Computed values

- trigonal Cu2CeCsAs2 (P-3m1): r2SCAN meta-GGA volume per atom 24.8 Å3/atom
- perovskite cadmium metastannate: r2SCAN meta-GGA Cd 4d PDOS per atom integrated over occupied states 10, centroid of the occupied Cd 4d PDOS (E_VBM = 0) -6.19 eV, Sn 5s PDOS per atom integrated over occupied states 0.6, centroid of the occupied Sn 5s PDOS (E_VBM = 0) -6.44 eV, Sn 5p PDOS per atom integrated over occupied states 0.9, centroid of the occupied Sn 5p PDOS (E_VBM = 0) -3.83 eV
- trigonal TmDy2N3 (P-3m1): r2SCAN meta-GGA me* (DOS) 0.56 m0, effective DOS Nc (T = 300 K) 1.1e+19 per cm³, E_CB2 − E_CB1 3.53 eV, effective mass of a hole (m*h) 0.47 m0, hole density-of-states effective mass 1.1 m0, 300 K effective density of valence-band states NV 2.9e+19 per cm³
- rhombohedral GaPdMgSr (R3m): r2SCAN meta-GGA volume per atom 24.8 Å3/atom
- SrEuAuSb (F-43m): r2SCAN+rVV10 average Bader volume per Sr atom 19.3 Å3, average Bader volume per Eu atom 21.6 Å3, average Bader volume per Au atom 34.0 Å3, average Bader volume per Sb atom 41.0 Å3
- Sc3IrAu2 (P4/mmm): r2SCAN meta-GGA imaginary dielectric function ε2 (interband only) at 0.5 eV 69, imaginary dielectric function ε2 (interband only) at 0.75 eV 36, imaginary dielectric function ε2 (interband only) at 1 eV 26, imaginary dielectric function ε2 (interband only) at 1.25 eV 13, imaginary dielectric function ε2 (interband only) at 1.5 eV 10, imaginary dielectric function ε2 (interband only) at 2 eV 6.3
- rhombohedral Fe3Ni2P6TeO24 (R3): r2SCAN+U effective mass of holes in the a–b plane 7.8 m0, hole eff. mass (c direction) 12 m0
- LiCr5Te8 (F-43m): r2SCAN+rVV10 magnetization 0.47 T, spin polarisation P(EF) 93 %